Cu in Fm-3m, randomly placed Ar atoms on Cu sites, 5.8 per 100 lattice sites | r²SCAN on PBEsol geometries (remark: the lattice partly rebuilt itself on relaxing; a cell changed shape, which a film might not allow) | rough proportion of the projected density of states (PDOS) at the Fermi energy due to copper 99 % | rough proportion of the projected density of states (PDOS) at the Fermi energy due to argon 1 %
CuAl2 in I4/mcm, randomly placed Re atoms on Cu sites, 11.9 per 100 lattice sites, or 36% of the Cu sites | r²SCAN on PBEsol geometries (remark: not fully relaxed) | rough proportion of the projected density of states (PDOS) at the Fermi energy due to copper 25 % | rough proportion of the projected density of states (PDOS) at the Fermi energy due to aluminum 29 % | rough proportion of the projected density of states (PDOS) at the Fermi energy due to rhenium 46 %